First-principles data

the gas-phase protolysis CrO2Cl2 + N2H4 → CrO2(NH2NH)Cl + HCl | ωB97X-D3(BJ) | Cr-N distance (new bond, first product): 1.91 Å | Mayer bond order (MBO) of the newly formed Cr–N bond in the first product: 1.53 | Hirshfeld charge of Cr in the first product: 0.66 e | length of the new hydrogen–chlorine bond in the second reaction product: 1.28 Å | Mayer bond index for the H-Cl bond formed in the second product: 0.99